the gas-phase reaction SnCl3Br → SnCl2Br + Cl by PBE0-D3(BJ) -> d(Sn-Cl) to the leaving ligand in the reactant 2.294 Å, Wiberg-Mayer bond order to the leaving group (total) 0.84, relaxed force constant of the dissociating bond 246 N/m, Bader charge of the leaving ligand in the reactant -0.52 e, vertical electronic dissociation energy (unrelaxed fragments) 348 kJ mol⁻¹
gas-phase reaction SnCl(NH2)3 → Sn(NH2)3 + Cl by PBE0-D3(BJ) -> d(Sn-Cl) to the leaving ligand in the reactant 2.356 Å, Wiberg-Mayer bond order to the leaving group (total) 0.73, relaxed force constant of the dissociating bond 191 N/m, Bader charge of the leaving ligand in the reactant -0.63 e, vertical electronic dissociation energy (unrelaxed fragments) 397 kJ mol⁻¹
gas-phase reaction SnCpCl3 → SnCpCl2 + Cl by PBE0-D3(BJ) -> d(Sn-Cl) to the leaving ligand in the reactant 2.317 Å, Wiberg-Mayer bond order to the leaving group (total) 0.82, relaxed force constant of the dissociating bond 224 N/m, Bader charge of the leaving ligand in the reactant -0.56 e, vertical electronic dissociation energy (unrelaxed fragments) 366 kJ mol⁻¹
the gas-phase reaction Sn(SiH3)Cl3 → Sn(SiH3)Cl2 + Cl by PBE0-D3(BJ) -> d(Sn-Cl) to the leaving ligand in the reactant 2.318 Å, Wiberg-Mayer bond order to the leaving group (total) 0.83, relaxed force constant of the dissociating bond 223 N/m, Bader charge of the leaving ligand in the reactant -0.56 e, vertical electronic dissociation energy (unrelaxed fragments) 370 kJ mol⁻¹